Computed values

With r²SCAN, we obtain for orthorhombic BeAl2SnN4 (Pmn2_1) (species: H2) an exothermicity of the H2 uptake reaction of 1.23 eV per molecule and a first-step H2 uptake by mass of 0.42 %.